Calculated properties

Calculations on Al2AsP (P3m1) with LDA yield a formation energy of -0.5 eV/atom.
Calculations on ZrHfSnBaO6 (R3m) with MACE-MPA-0 (machine-learned potential) yield a formation energy of -3.0 eV/atom.